Calculated properties

Crystal; System; Functional; Remark; Static isotropic electronic polarizability α_iso [Å³]
gaseous CHBrI; name: bromoiodomethyl radical; ωB97M-V without VV10//ωB97X-D3(BJ); not checked against measurements; 10.4
gaseous SiEt(OMe)3; name: ethyltrimethoxysilane; ωB97M-V without VV10//ωB97X-D3(BJ); not checked against measurements; 14.5
gaseous Ti(O)H2; name: dihydridooxotitanium; ωB97M-V without VV10//ωB97X-D3(BJ); not checked against measurements; 6.10
gaseous Sb(NMe2)2; name: bis(dimethylamido)antimony; ωB97M-V without VV10//ωB97X-D3(BJ); not checked against measurements; 17.7